DFT results

## BaZnBe₂(BO₃)₂F₂ (P-3, no. 147), at 300 K
DFT-r2SCAN results
single-grain lattice thermal conductivity κl (a axis, 100 nm grain): 4.7 W/m·K
lattice thermal conductivity along the b axis within a single 100 nm grain: 4.7 W/m·K
c-axis κph within one 100 nm crystallite: 1.7 W/m·K

## SrSbAsO₆ (P312, no. 149), at 600 K
DFT-r2SCAN results
single-grain lattice thermal conductivity κl (a axis, 100 nm grain): 4.6 W/m·K
lattice thermal conductivity along the b axis within a single 100 nm grain: 4.6 W/m·K
c-axis κph within one 100 nm crystallite: 2.0 W/m·K

## Ca₃TeO₆ (R-3, no. 148), at 600 K
DFT-r2SCAN results
single-grain lattice thermal conductivity κl (a axis, 100 nm grain): 3.4 W/m·K
lattice thermal conductivity along the b axis within a single 100 nm grain: 3.4 W/m·K
c-axis κph within one 100 nm crystallite: 3.0 W/m·K

## MgFeSn2O6 (P1), at 600 K
r²SCAN+U results
single-grain lattice thermal conductivity κl (a axis, 100 nm grain): 3.4 W/m·K
lattice thermal conductivity along the b axis within a single 100 nm grain: 3.3 W/m·K
c-axis κph within one 100 nm crystallite: 2.9 W/m·K

## double perovskite Sr₂LuNbO₆, at 300 K
DFT-r2SCAN results
single-grain lattice thermal conductivity κl (a axis, 100 nm grain): 2.3 W/m·K
lattice thermal conductivity along the b axis within a single 100 nm grain: 2.3 W/m·K
c-axis κph within one 100 nm crystallite: 2.3 W/m·K

## Ba₃Al₄O₉ (P-1, no. 2), at 300 K
DFT-r2SCAN results
single-grain lattice thermal conductivity κl (a axis, 100 nm grain): 1.6 W/m·K
lattice thermal conductivity along the b axis within a single 100 nm grain: 1.9 W/m·K
c-axis κph within one 100 nm crystallite: 2.1 W/m·K

## MnAl₂TiO₆ (R3, no. 146), at 600 K
r²SCAN+U results
single-grain lattice thermal conductivity κl (a axis, 100 nm grain): 3.9 W/m·K
lattice thermal conductivity along the b axis within a single 100 nm grain: 3.9 W/m·K
c-axis κph within one 100 nm crystallite: 3.7 W/m·K

## La₂ZrSe₅ (Pnma, no. 62), at 600 K
r²SCAN+rVV10 results
single-grain lattice thermal conductivity κl (a axis, 100 nm grain): 0.63 W/m·K
lattice thermal conductivity along the b axis within a single 100 nm grain: 1.1 W/m·K
c-axis κph within one 100 nm crystallite: 0.88 W/m·K

## Ba₂CuO₂F₂ (I4/mmm, no. 139), at 300 K
DFT-r2SCAN results
single-grain lattice thermal conductivity κl (a axis, 100 nm grain): 3.7 W/m·K
lattice thermal conductivity along the b axis within a single 100 nm grain: 3.7 W/m·K
c-axis κph within one 100 nm crystallite: 1.4 W/m·K

## CoGa₂O₄ (Imma, no. 74), at 600 K
r²SCAN+U results
single-grain lattice thermal conductivity κl (a axis, 100 nm grain): 6.7 W/m·K
lattice thermal conductivity along the b axis within a single 100 nm grain: 7.6 W/m·K
c-axis κph within one 100 nm crystallite: 7.0 W/m·K

## beta-BeI₂, at 600 K
r²SCAN+rVV10 results
single-grain lattice thermal conductivity κl (a axis, 100 nm grain): 0.36 W/m·K
lattice thermal conductivity along the b axis within a single 100 nm grain: 0.36 W/m·K
c-axis κph within one 100 nm crystallite: 0.50 W/m·K

## NaCuPO4 (P212121), at 300 K
DFT-r2SCAN results
single-grain lattice thermal conductivity κl (a axis, 100 nm grain): 1.7 W/m·K
lattice thermal conductivity along the b axis within a single 100 nm grain: 1.1 W/m·K
c-axis κph within one 100 nm crystallite: 1.6 W/m·K

## Ca2MnZrO6 (P21/c), at 600 K
r²SCAN+U results
single-grain lattice thermal conductivity κl (a axis, 100 nm grain): 2.9 W/m·K
lattice thermal conductivity along the b axis within a single 100 nm grain: 2.7 W/m·K
c-axis κph within one 100 nm crystallite: 2.8 W/m·K

## tetragonal spinel CuCr₂O₄, at 600 K
r²SCAN+U results
single-grain lattice thermal conductivity κl (a axis, 100 nm grain): 2.8 W/m·K
lattice thermal conductivity along the b axis within a single 100 nm grain: 2.8 W/m·K
c-axis κph within one 100 nm crystallite: 2.4 W/m·K

## SrCaSn₂O₆ (Pmn2₁, no. 31), at 300 K
DFT-r2SCAN results
single-grain lattice thermal conductivity κl (a axis, 100 nm grain): 3.3 W/m·K
lattice thermal conductivity along the b axis within a single 100 nm grain: 3.4 W/m·K
c-axis κph within one 100 nm crystallite: 3.3 W/m·K

## USb₂O₆ (C2/m, no. 12), at 600 K
r²SCAN+rVV10 results
single-grain lattice thermal conductivity κl (a axis, 100 nm grain): 1.8 W/m·K
lattice thermal conductivity along the b axis within a single 100 nm grain: 4.2 W/m·K
c-axis κph within one 100 nm crystallite: 0.99 W/m·K

## melanothallite (Cu₂OCl₂), at 600 K
DFT-r2SCAN results
single-grain lattice thermal conductivity κl (a axis, 100 nm grain): 1.7 W/m·K
lattice thermal conductivity along the b axis within a single 100 nm grain: 2.3 W/m·K
c-axis κph within one 100 nm crystallite: 1.1 W/m·K

## DyMoB4 (Pbam), at 300 K
DFT-r2SCAN results
single-grain lattice thermal conductivity κl (a axis, 100 nm grain): 10 W/m·K
lattice thermal conductivity along the b axis within a single 100 nm grain: 8.6 W/m·K
c-axis κph within one 100 nm crystallite: 11 W/m·K

## BiHfIrO6 (P-31c), at 600 K
DFT-r2SCAN results
single-grain lattice thermal conductivity κl (a axis, 100 nm grain): 1.2 W/m·K
lattice thermal conductivity along the b axis within a single 100 nm grain: 1.2 W/m·K
c-axis κph within one 100 nm crystallite: 1.2 W/m·K

## MgCd2ZnTe4 (I-4), at 300 K
r²SCAN+rVV10 results
single-grain lattice thermal conductivity κl (a axis, 100 nm grain): 2.1 W/m·K
lattice thermal conductivity along the b axis within a single 100 nm grain: 2.1 W/m·K
c-axis κph within one 100 nm crystallite: 1.8 W/m·K

## Ba2Co(AsO4)2 (P-1), at 600 K
r²SCAN+U results
single-grain lattice thermal conductivity κl (a axis, 100 nm grain): 1.3 W/m·K
lattice thermal conductivity along the b axis within a single 100 nm grain: 0.91 W/m·K
c-axis κph within one 100 nm crystallite: 0.87 W/m·K

## P-Cu₂WS₄, at 300 K
r²SCAN+rVV10 results
single-grain lattice thermal conductivity κl (a axis, 100 nm grain): 6.3 W/m·K
lattice thermal conductivity along the b axis within a single 100 nm grain: 6.3 W/m·K
c-axis κph within one 100 nm crystallite: 0.95 W/m·K

## SnIrSe (P21/c), at 600 K
DFT-r2SCAN results
single-grain lattice thermal conductivity κl (a axis, 100 nm grain): 4.0 W/m·K
lattice thermal conductivity along the b axis within a single 100 nm grain: 4.1 W/m·K
c-axis κph within one 100 nm crystallite: 3.9 W/m·K

## Ga₄SnO₇ (Pmn2₁, no. 31), at 300 K
DFT-r2SCAN results
single-grain lattice thermal conductivity κl (a axis, 100 nm grain): 2.1 W/m·K
lattice thermal conductivity along the b axis within a single 100 nm grain: 2.6 W/m·K
c-axis κph within one 100 nm crystallite: 2.7 W/m·K

## SrAl₂Si₂O₈ (P-3c1, no. 165), at 600 K
DFT-r2SCAN results
single-grain lattice thermal conductivity κl (a axis, 100 nm grain): 3.6 W/m·K
lattice thermal conductivity along the b axis within a single 100 nm grain: 3.6 W/m·K
c-axis κph within one 100 nm crystallite: 2.0 W/m·K

## In₆IrO₁₂ (R-3, no. 148), at 300 K
DFT-r2SCAN results
single-grain lattice thermal conductivity κl (a axis, 100 nm grain): 2.2 W/m·K
lattice thermal conductivity along the b axis within a single 100 nm grain: 2.2 W/m·K
c-axis κph within one 100 nm crystallite: 3.2 W/m·K

## Zn₂MnTeO₆ (C2/c, no. 15), at 600 K
r²SCAN+U results
single-grain lattice thermal conductivity κl (a axis, 100 nm grain): 2.2 W/m·K
lattice thermal conductivity along the b axis within a single 100 nm grain: 3.1 W/m·K
c-axis κph within one 100 nm crystallite: 3.6 W/m·K

## K₂Mn₃(HPO₃)₄ (R-3m, no. 166), at 300 K
r²SCAN+U results
single-grain lattice thermal conductivity κl (a axis, 100 nm grain): 2.6 W/m·K
lattice thermal conductivity along the b axis within a single 100 nm grain: 2.6 W/m·K
c-axis κph within one 100 nm crystallite: 1.7 W/m·K

## Ce₃CuGeS₇ (P6₃, no. 173), at 600 K
DFT-r2SCAN results
single-grain lattice thermal conductivity κl (a axis, 100 nm grain): 0.86 W/m·K
lattice thermal conductivity along the b axis within a single 100 nm grain: 0.86 W/m·K
c-axis κph within one 100 nm crystallite: 1.1 W/m·K

## BaCa₂Y₆O₁₂ (P-6, no. 174), at 600 K
DFT-r2SCAN results
single-grain lattice thermal conductivity κl (a axis, 100 nm grain): 1.3 W/m·K
lattice thermal conductivity along the b axis within a single 100 nm grain: 1.3 W/m·K
c-axis κph within one 100 nm crystallite: 2.8 W/m·K

## CsSmMnSe3 (Cmcm), at 600 K
r²SCAN+rVV10 results
single-grain lattice thermal conductivity κl (a axis, 100 nm grain): 0.93 W/m·K
lattice thermal conductivity along the b axis within a single 100 nm grain: 0.28 W/m·K
c-axis κph within one 100 nm crystallite: 0.60 W/m·K

## CN (Pnnm, no. 58), at 300 K
DFT-r2SCAN results
single-grain lattice thermal conductivity κl (a axis, 100 nm grain): 98 W/m·K
lattice thermal conductivity along the b axis within a single 100 nm grain: 80 W/m·K
c-axis κph within one 100 nm crystallite: 210 W/m·K